DFT results

Calculations on Ti self-diffusion in bulk hcp Ti with DFT-PBEsol (remark: the same calculation in r2SCAN missed its lab check; not relaxed in its magnetic state) yield a formation energy of a Ti vacancy, E_f^vac of 2.16 eV.